Simulation summary

crystal; symmetry; system; theory; remark; result
Nb2C; P-3m1; Mn dopant on a Nb site (Mn_{Nb}), 1/18 substitution; HSE06; -; "density of electronic states g(E) within roughly 0.4 eV on either side of the Fermi level 0.290 states/eV per atom; spin polarization around the Fermi energy 0.69 %; largest on-site spin moment 3.546 μ_B"
PbCO2Cl; C2/m; (110) surface plane, 12.4 Å slab; PBEsol; -; specific surface energy 0.19 J m⁻²
Au4CuGa; -; (010) slab, ~11 Å slab cut parallel to {001} of the tetragonal parent structure, with Pd occupying the outermost Au sites; HSEsol; -; calculated VBM–CBM gap 0.00 eV
Ir2NiCu2Al3; Cmm2; Pd dopant on a Ni site (Pd_{Ni}), 1/4 substitution; r2SCAN+rVV10; -; density of electronic states g(E) within roughly 0.4 eV on either side of the Fermi level 0.450 states/eV per atom
Sr3ZnN; R-3m; Al substituting for Zn, 1 in 7; PBEsol; -; substitution energy E_sub -0.12 eV
stannite Cu2HgSnSe4; I-42m; Rh dopant on a Cu site (Rh_{Cu}), 1/8 substitution; PBEsol; -; substitution energy E_sub 1.14 eV
Na10SrSn12; I-43m; neutral missing Na atom (v_{Na}) (16-fold site), supercell size: 46 atoms; r2SCAN; -; "average outward breathing displacement of the defect's nearest neighbours -0.021 angstrom; largest atomic shift in the host crystal 0.051 angstrom"
TlSe-type In0.5Ga0.5Se; -; (100) surface plane, 4.1 Å slab; HISS; -; valence band maximum below the vacuum level 5.96 eV
Pt2AgB; P2_1/m; Zn dopant on an Ag site (Zn_{Ag}), 1/8 substitution; r2SCAN+rVV10+SOC; -; density of electronic states g(E) within roughly 0.4 eV on either side of the Fermi level 0.255 states/eV per atom
Ti4NbCo5; P4/mmm; (101) surface plane, 11.4 Å slab; PBEsol; -; calculated VBM–CBM gap 0.00 eV
VPt3S4Se4; -; isolated sheet; BLYP; doubtful; valence band maximum below the vacuum level 5.01 eV
Ca4AuAgN2; Amm2; (010) surface plane, 8.8 Å slab; LDA; -; work function 2.47 eV
Pt4CoCuAl6; I4/mmm; -; PBEsol; -; ΔE_f -0.77 eV per atom
ordered YHf0.5Zr0.5N2; P2/m; neutral Y antisite on the Hf site (Y_{Hf}), 32-atom supercell, elemental reference states; r2SCAN; -; defect formation energy 0.06 eV
Ca2VO3; Immm; neutral V vacancy, 36-atom cell, from the pure elements; r2SCAN; -; defect formation energy 1.00 eV
Fe2CoNi3; P-3m1; (11-20) surface, 6.2 Å film; PBEsol; -; "average nearest-neighbor distance 2.379 angstrom; extent of the slab's atomic coordinates along the surface normal 4.915 angstrom; shortest interatomic contact 2.298 angstrom"
Sc5Si2Sb; Fmmm; Ti dopant on a Sc site (Ti_{Sc}) (9-fold site), 1/20 substitution; HSE06; -; substitution energy E_sub -0.20 eV
Sc2PdCuAl4; Amm2; Nb dopant on a Sc site (Nb_{Sc}) (next to 10 Al and 3 Cu), 1/8 substitution; vdW-DF3-opt1; doubtful: it includes the strain energy of another functional's geometry; substitution energy E_sub 1.31 eV
Co6Ni3Cu; Amm2; -; PBEsol; -; "density of electronic states g(E) within roughly 0.2 eV on either side of the Fermi level 0.999 states/eV per atom; spin polarization around the Fermi energy -67.41 %; Voigt–Reuss–Hill shear modulus 104.0 GPa; VRH-averaged elastic modulus E 271.2 GPa; largest on-site spin moment 1.694 μ_B; ν_VRH 0.304"
CaMgYZn; F-43m; (110) surface plane, 10.4 Å slab; MS1; doubtful: it includes the strain energy of another functional's geometry; specific surface energy 0.81 J m⁻²
Y2NBi; P4/nmm; -; r2SCAN+rVV10; -; volume 23.1 A^3/atom
Li2TiO3; C2/c; neutral Li antisite on the Ti site (Li_{Ti}), supercell size: 36 atoms; AM05; -; "net magnetic moment of the simulation cell (spin only) 3 μ_B; largest on-site spin moment 0.602 μ_B"
Y8P3Te4Se; R-3m; Lu substituting for Y (next to 3 P and 3 Te), 1 in 16; PBEsol; -; density of electronic states g(E) within roughly 0.4 eV on either side of the Fermi level 0.361 states/eV per atom
La2Cu2O5; Pbam; (100) surface plane, 10.8 Å slab; HSE03; -; work function 3.57 eV